Task: estimate the r2SCAN+rVV10 result for the reaction Zr-O + H2O → Zr-OH + H-O of one molecule with one Zr-O bond in amorphous ZrSiO4 (at one 2.02 Å bond picked for a low product, with the attacked Zr bonded to 6 O, and the leaving O to 3 Zr at angles of 92° and 159° to the bond) (remark: barely checked against measurements; a learned potential made the glass; other bonds change too; probably about 0.2 eV too low, to judge by coupled cluster on molecules; the search is unsure in glasses with a metal; the attacked bond doesn't fully break; a higher saddle may lie on the way).
Answer: transition-state energy (relative to the free gas and the empty glass) 0.69 eV

Q: What does r2SCAN molecular dynamics give for the recoil ejection of W from the surface of bare W(110) surface (kick along the outward normal to the W atom, which has 10 W-W bonds to the surface and is outermost, 0.85 nm² cell at 0 K, one trajectory after a recoil of 11.18 eV)?
A: The magnetic moment within the W's atomic spheres (at 159.03 fs) is 4.36 μB, the magnetic moment within the W's atomic spheres (at 207.03 fs) is 4.49 μB and the magnetic moment within the W's atomic spheres (at 261.03 fs) is 4.54 μB.

Task: estimate the ωB97M-V/C-PCM//B3LYP-D4 result for the aqueous cleavage of the Si-N bond of Si(OH)3-NH2 (a cluster model of silicon nitride) by HF with H3O⁺ (3 further explicit waters, etchant at 1 mol/L, its parts already together, associative path) (remark: this method missed its lab check; ωB97M-V's Si-N barriers are far below those from measured etch rates).
Answer: Gibbs energy barrier at 25 °C (largest rise from the reactants or any minimum reached first) 25.7 kJ/mol and log10 of the Eyring rate per bond in s⁻¹ (25 °C, 1 mol/L of preassociated etchant) 8.3

Q: What does optB88-vdW//r2SCAN+rVV10 give for the reaction SiMe2(NMe2)2 → SiMe2(NMe2)* + NMe2* (SiMe2(NMe2)2 = bis(dimethylamino)dimethylsilane) on bare Co(0001) surface (0.84 nm² cell) (remark: not checked against measurements)?
A: The reaction energy (from the separated reactants to the adsorbed products, with the surface annealed) is -1.22 eV.

Q: What does PBEsol on r2SCAN+rVV10 geometries give for the anatase polymorph of TiO2 with 1 Sc and 1 P incorporated substitutionally at Ti sites for every 8 formula units (lowest arrangement found, stress-free, space group Cm, the ideal anatase cell's axes a ≤ b) (remark: not checked against measurements)?
A: The mean Born effective charge of P along a is 4.05 e, the mean Born effective charge of P along b is 5.50 e, the mean Born effective charge of P along c is 4.67 e, the mean Born effective charge of O along a is -3.02 e, the mean Born effective charge of O along b is -2.81 e and the mean Born effective charge of O along c is -2.43 e.

Q: What does r²SCAN give for a lanthanum-on-hafnium substitution in hafnon (hafnium silicate) (charge -1) (remark: such values missed their lab check)?
A: The initial-state O 1s binding-energy shift from the perfect crystal (mean over 4 atoms 2.3 Å from the defect's centre) is -0.79 eV and the initial-state O 1s binding-energy shift from the perfect crystal (mean over 4 atoms 2.5 Å from the defect's centre) is -0.62 eV.

Task: estimate the r2SCAN with semicore states result for an O atom (bonded to 2 In and 1 Ga at 1.88 to 2.17 Å) in amorphous mixed oxide of indium, gallium and zinc in the atomic proportions 3:1:2 (defect-free, quenched sample 1) (remark: such values missed their lab check; a learned potential made the glass).
Answer: quadrupole coupling C_Q of ¹⁷O 4.86 MHz

Task: estimate the transition-state theory with Eckart tunneling on ωB97M-V//ωB97X-D3(BJ) result for the gas-phase reaction HCl + SiF(OSiH3)3 → HF + SiCl(OSiH3)3 (second reactant: a molecular model of a fluoride; surface modeled: silica) (remark: not checked against measurements).
Answer: log10 of the rate constant in cm³ molecule⁻¹ s⁻¹ (100 °C, high-pressure limit) -36.4, log10 of the rate constant in cm³ molecule⁻¹ s⁻¹ (200 °C, high-pressure limit) -31.6, log10 of the rate constant in cm³ molecule⁻¹ s⁻¹ (300 °C, high-pressure limit) -28.4 and log10 of the rate constant in cm³ molecule⁻¹ s⁻¹ (400 °C, high-pressure limit) -26.1